The reaction O-H* + Si2Cl6 → O-Si(SiCl3)Cl2* + HCl (first ligand exchange; SiCl3 = trichlorosilyl) on dried amorphous SiO2, with strained, exposed Si and 1.4 free OH per nm² (1.45 nm² supercell) was studied in HSE06-D3(BJ)//r2SCAN+rVV10 with a ωB97M-V cluster correction (remark: r2SCAN+rVV10 missed its lab check on barriers; may bind too strongly, as part of the slab is held; one patch of a glass that a learned potential made), where its activation barrier (from the adsorbed state) equals 0.97 eV.